Relaxed structures from a DFT study of Ti at the Σ3 (111)[1-10] symmetric tilt grain boundary in bcc W

They can include metastable forms and reference structures, such as a clean host or a free molecule. Learned potentials proposed many of the starting structures, and made any amorphous part.

A bicrystal and its third vector (TiW119), relaxed in r2SCAN:
120
Lattice="8.9633 0 -0.0006 4.4816 7.7624 -0.0003 -0.0019 0 28.1912" pbc="T T T"
W 2.242 3.876 0
W 6.721 3.876 0
W 4.482 7.758 0
W 8.964 7.76 0
W 4.482 2.583 1.244
W 8.963 2.582 1.243
W 6.722 6.465 1.243
W 11.205 6.465 1.243
W 2.241 1.29 1.999
W 6.723 1.29 1.999
W 4.482 5.171 1.999
W 8.963 5.171 1.994
W 2.241 3.877 2.901
W 6.723 3.877 2.902
W 4.482 7.758 2.901
W 8.964 7.757 2.901
W 4.482 2.583 3.862
W 8.964 2.584 3.861
W 6.724 6.464 3.861
W 11.204 6.464 3.861
W 2.242 1.289 4.749
W 6.723 1.289 4.749
W 4.482 5.17 4.749
W 8.964 5.17 4.752
W 2.241 3.877 5.659
W 6.723 3.877 5.659
W 4.482 7.758 5.658
W 8.964 7.758 5.659
W 4.482 2.583 6.592
W 8.964 2.582 6.591
W 6.722 6.465 6.591
W 11.206 6.465 6.591
W 2.242 1.289 7.493
W 6.723 1.289 7.493
W 4.482 5.17 7.493
W 8.964 5.17 7.494
W 2.241 3.877 8.423
W 6.724 3.877 8.423
W 4.482 7.757 8.428
W 8.964 7.757 8.423
W 4.482 2.583 9.337
W 8.964 2.582 9.335
W 6.723 6.464 9.335
W 11.205 6.464 9.335
W 2.243 1.29 10.221
W 6.721 1.29 10.221
W 4.482 5.168 10.221
W 8.964 5.17 10.227
W 6.73 3.88 11.177
W 11.198 3.88 11.177
W 8.964 7.749 11.177
W 4.482 7.757 11.192
W 4.482 2.582 12.076
W 8.964 2.579 12.089
W 6.72 6.465 12.089
W 11.207 6.465 12.089
W 2.267 1.303 12.845
W 6.698 1.304 12.844
W 4.482 5.14 12.845
W 8.964 5.17 12.847
W 6.734 3.884 14.095
W 11.191 3.884 14.095
W 8.962 7.744 14.095
Ti 4.48 7.758 14.095
W 2.263 1.305 15.346
W 6.694 1.305 15.346
W 4.478 5.142 15.346
W 8.96 5.172 15.344
W 4.479 2.584 16.115
W 8.96 2.581 16.102
W 6.716 6.467 16.102
W 11.204 6.467 16.102
W 6.726 3.882 17.014
W 11.194 3.882 17.013
W 4.478 7.759 16.998
W 8.96 7.751 17.014
W 2.239 1.291 17.97
W 6.718 1.291 17.97
W 4.478 5.17 17.97
W 8.96 5.172 17.964
W 4.478 2.584 18.854
W 8.96 2.584 18.856
W 6.719 6.466 18.856
W 11.201 6.466 18.856
W 6.72 3.878 19.768
W 11.2 3.878 19.768
W 4.478 7.759 19.762
W 8.96 7.758 19.768
W 2.238 1.29 20.698
W 6.718 1.29 20.698
W 4.478 5.171 20.698
W 8.96 5.171 20.697
W 4.478 2.584 21.599
W 8.96 2.583 21.6
W 6.718 6.466 21.6
W 11.201 6.466 21.6
W 2.237 3.877 22.532
W 6.719 3.877 22.532
W 4.478 7.759 22.532
W 8.96 7.759 22.532
W 2.237 1.29 23.442
W 6.718 1.29 23.442
W 4.478 5.171 23.442
W 8.959 5.171 23.439
W 4.478 2.584 24.329
W 8.959 2.585 24.33
W 6.719 6.464 24.33
W 11.199 6.464 24.33
W 2.236 3.878 25.29
W 6.719 3.878 25.29
W 4.477 7.758 25.289
W 8.959 7.758 25.289
W 2.237 1.29 26.192
W 6.718 1.29 26.192
W 4.478 5.171 26.192
W 8.959 5.171 26.197
W 4.478 2.583 26.947
W 8.959 2.582 26.948
W 6.717 6.465 26.948
W 11.2 6.465 26.948

A bicrystal and its third vector (TiW59), relaxed in r2SCAN:
60
Lattice="4.4816 0 -0.0012 0 7.7624 0.0005 -0.0077 0.0019 28.1919" pbc="T T T"
W 0.001 0 0
W 2.242 3.878 0.001
W 4.479 2.589 1.243
W 2.238 6.471 1.245
W 2.239 1.296 1.994
W 4.479 5.177 1.99
W 4.479 0.002 2.9
W 2.238 3.884 2.901
W 4.479 2.591 3.859
W 2.239 6.47 3.86
W 2.239 1.297 4.749
W 4.479 5.178 4.751
W 4.479 0.003 5.656
W 2.239 3.884 5.657
W 4.479 2.59 6.591
W 2.239 6.473 6.592
W 2.238 1.297 7.49
W -0.002 5.177 7.492
W -0.002 0.002 8.425
W 2.238 3.885 8.419
W -0.003 2.59 9.334
W 2.238 6.472 9.331
W 2.238 1.299 10.219
W -0.003 5.176 10.226
W 2.238 3.892 11.168
W -0.003 7.756 11.182
W -0.003 2.584 12.086
W 2.238 6.477 12.099
W 2.237 1.327 12.841
W -0.003 5.148 12.846
W 2.234 3.899 14.097
Ti 4.475 7.747 14.095
W 4.471 5.145 15.348
W 2.231 1.324 15.352
W 4.471 2.581 16.108
W 2.23 6.474 16.096
W 2.23 3.888 17.025
W 4.471 7.753 17.01
W 2.23 1.296 17.974
W 4.471 5.172 17.968
W 4.471 2.586 18.86
W 2.23 6.469 18.864
W 2.23 3.882 19.774
W 4.471 7.761 19.767
W 2.23 1.294 20.703
W 4.47 5.174 20.701
W 4.47 2.586 21.602
W 2.23 6.469 21.603
W 2.23 3.881 22.535
W 4.47 7.762 22.535
W 2.229 1.294 23.444
W 4.47 5.174 23.441
W 4.47 2.588 24.333
W 2.229 6.468 24.335
W 2.23 3.881 25.292
W 4.47 7.761 25.29
W 2.23 1.293 26.198
W 4.47 5.174 26.203
W 4.47 2.586 26.948
W 2.23 6.469 26.95

A bicrystal and its third vector (TiW29), relaxed in r2SCAN:
30
Lattice="4.4816 0 -0.0017 2.2408 3.8812 -0.0007 -0.0104 0.0008 28.1772" pbc="T T T"
W 2.24 3.879 0
W 4.476 2.587 1.243
W 2.235 1.294 1.978
W 4.475 0 2.897
W 4.475 2.587 3.852
W 2.234 1.293 4.748
W 6.716 3.881 5.65
W 4.475 2.587 6.586
W 2.234 1.293 7.484
W 6.715 3.88 8.413
W 4.474 2.586 9.321
W 2.234 1.293 10.218
W 6.715 3.88 11.158
W 4.474 2.587 12.11
W 2.233 1.293 12.835
Ti 6.711 3.879 14.087
W 2.226 1.291 15.344
W 4.466 2.585 16.07
W 6.707 3.879 17.017
W 2.225 1.292 17.961
W 4.466 2.585 18.858
W 6.707 3.879 19.762
W 2.225 1.292 20.696
W 4.466 2.586 21.593
W 6.707 3.879 22.525
W 2.225 1.292 23.431
W 4.466 2.586 24.327
W 6.706 3.879 25.278
W 2.224 1.292 26.201
W 4.465 2.586 26.937
